First-principles data

Q: What does transition-state theory on optB88-vdW//r2SCAN+rVV10 (no better than guessing on published processes) give for the initial uptake of tricarbonyl(trimethylenemethane)ruthenium after the inhibitor acetylacetone (enol) (100 Pa; a layer with a one-molecule gap in each cell wherever it stays) on clean Ru(0001) vs. amorphous SiO2 with 4.1 OH/nm² (at 10 Pa precursor) (remark: r2SCAN+rVV10 missed its lab check on sticking probabilities; first steps on ideal surfaces, not a film's selectivity; one patch of a glass that a learned potential made; the limits are for a further step that takes 1 s or no time; the reference surface relaxed to a lower form; the slab has a lower form; this approach missed its lab check on selectivity; uptake on Ru(0001) is rough)?
A: The lower limit of log10 of the uptake-rate ratio Ru(0001)/SiO2 at 250 °C is 4.2, the lower limit of log10 of the uptake-rate ratio Ru(0001)/SiO2 at 350 °C is 3.8, the maximum log10 ratio of uptake rates, Ru(0001) over SiO2, at 250 °C (upper bound) is 6.4 and the maximum log10 ratio of uptake rates, Ru(0001) over SiO2, at 350 °C (upper bound) is 7.7.